formula; space group; functional; remark; mixing energy relative to Mg₆NiO₈ and Be₆NiO₈ in the Fm3̄m structure [meV atom⁻¹]
orthorhombic magnesium beryllium nickel oxide (Mg₅BeNiO₈); Immm; HSE06; doubtful: the cell and its end members may not have kept one structure; 48.65